Calculated properties

Aurivillius-phase SrBi2Ta2O9 (No. 36), Hf-for-Sr substitution (Hf_Sr); DFT (r2SCAN); Bader charge of the Hf atom in charge state +2 2.73 e
ZrSiO4 (No. 141), Mn hopping between interstitial positions, path: the lowest for long-range travel along one line, charge +3; DFT (PBEsol) (remark: the supercell may bias an open shell's anisotropy; not checked against measurements); lowest eigenvalue of the saddle-point elastic dipole tensor relative to the orientation-averaged ground state (positive for lattice expansion) -2.3 eV; ΔP_2 (ΔP_1 ≤ ΔP_2 ≤ ΔP_3), principal values of the saddle-point elastic dipole minus the orientation-averaged ground-state dipole, positive = expansive 0.9 eV; largest eigenvalue of ΔP_ij = P_ij(saddle) − ⟨P_ij(ground state)⟩ averaged over orientations (positive for lattice expansion) 3.0 eV
clean GaSb(110), reaction Zn(C2H5)2(g) → ZnC2H5* + C2H5* (dissociative adsorption; ZnC2H5 goes to the Sb atom and C2H5 to the Ga atom) at two bonded surface atoms (bare Ga and bare Sb), 1.58 nm² cell; transition-state theory on HSE06-D3(BJ)//r2SCAN+rVV10 (remark: r2SCAN+rVV10 missed its lab check on barriers); common logarithm of the rate constant in s⁻¹ for the adsorbed reactant to cross the barrier at 400 °C 11.3; common logarithm of the rate constant in s⁻¹ for the adsorbed reactant to cross the barrier at 550 °C 11.4; common logarithm of the rate constant in s⁻¹ for the adsorbed reactant to cross the barrier at 700 °C 11.5
Cl on O's site in amorphous In-Ga-Zn oxide (In:Ga:Zn = 1:2:1), at an O site originally bonded to Ga at 1.84 Å, Ga at 1.93 Å, In at 2.10 Å, Zn at 2.30 Å; DFT (r2SCAN) (remark: a learned potential made the glass; not checked against measurements; one site in one model; includes a lasting rearrangement of the glass); Fermi level, counted upwards from the conduction band minimum, at which the ion takes two electrons and parts into a neutral O vacancy and a distant ion (charge +1) 0.61 eV
Si(001) 2×1 surface without co-adsorbates, reaction F* + H* → HF(g) (recombinative desorption) at facing atoms of two dimer rows (Si-F and Ge-H), 2.36 nm² cell; rev-vdW-DF2//r2SCAN+rVV10 (remark: r2SCAN+rVV10 missed its lab check on barriers; a bare dimer is flat rather than buckled in some state; a spin crossing wasn't calculated; a state with two lone dangling bonds may have a lower, spin-polarized form); forward reaction barrier, E_a,fwd 2.62 eV; reverse barrier from the adsorbed products 0.43 eV
amorphous In-Ga-Zn-O (In:Ga:Zn = 2:3:1), Ga atom (bonded to 4 O; 1.98 Å from the defect) at an O vacancy (charge +2; the missing O was bonded to 2 Ga and 1 Zn; nearest metals Ga at 2.0 Å, Zn at 2.1 Å, Zn at 2.7 Å, Ga at 3.2 Å and Ga at 3.2 Å); DFT (r2SCAN) (remark: not checked against measurements; a learned potential made the glass; includes a lasting rearrangement of the glass; without the cell's charged background, about 0.2 eV higher per unit of positive charge; with the core hole its sign may differ); initial-state Ga 1s core-level shift (CLS) from the mean Ga binding energy in the defect-free film 0.61 eV; Ga 1s binding energy shift in the initial-state approximation, relative to the same atom without the defect 0.57 eV
non-crystalline In-Zn oxide of metal composition In:Zn = 2:1, O atom (bonded to 3 In and 1 Zn; 3.60 Å from the defect) at interstitial H (charge +1; as a hydroxyl; nearest metals Zn at 2.5 Å, In at 2.6 Å, In at 2.6 Å, Zn at 2.7 Å and In at 2.8 Å); HSE06 on r2SCAN geometries (remark: such values missed their lab check; a learned potential made the glass); ¹⁷O quadrupolar coupling constant C_Q 2.93 MHz
amorphous In-Ga-Zn-O (In:Ga:Zn = 2:1:2), Zn atom (bonded to 4 O at 1.91 to 2.09 Å), defect-free, quenched sample 7; r2SCAN with semicore states (remark: such values missed their lab check; a learned potential made the glass; the sign means little, as η is near 1); C_Q (e²qQ/h) of ⁶⁷Zn -27.4 MHz
InAlP2 (P-4m2), Re on Al's site; DFT (r2SCAN); shortest Re–P bond length, q = +2 2.30 Å; displacement of Re from the lattice site in charge state +2 0.01 Å; shortest Re–P bond length, q = +1 2.31 Å; displacement of Re from the lattice site in charge state +1 0.01 Å; shortest Re–P bond length, q = 0 2.31 Å; displacement of Re from the lattice site in charge state 0 0.00 Å
initially bare rutile SnO2(110), after replacing 2.3 O per nm² by S, reaction O(surface) + 1/2 S2(g) → S(surface) + 1/2 O2(g), 1.29 nm² cell; RPBE//r2SCAN+rVV10 (remark: not checked against measurements; sensitive to the slab's thickness); mean energy of reaction for building up this coverage from zero 1.13 eV
V2AlC (P63/mmc), Zn migration by the vacancy mechanism, on Al's site, paired with a vacancy of Al; optB86b-vdW on r2SCAN geometries (remark: the same calculation in r2SCAN missed its lab check); diffusion activation energy at constant vacancy concentration 0.80 eV
reaction Al(CH3CH(CH2)CH3)3* → Al(CH3CH(CH2)CH3)2* + CH3CH(CH2)CH3* on Al/Sc-terminated Al3Sc(111) precovered with 2.0 (MeCp) per nm², 2.03 nm² cell; harmonic transition-state theory on r2SCAN+rVV10//rev-vdW-DF2 (remark: the same calculation in rev-vdW-DF2 missed its lab check on clean surfaces' barriers; the surface itself rearranges; any barrier to entering the layer is left out; may be too fast, as any rise to the separated fragments isn't counted); log10 of the probability of reaction per impinging gas molecule at 300 °C, provided the layer does not block it -0.1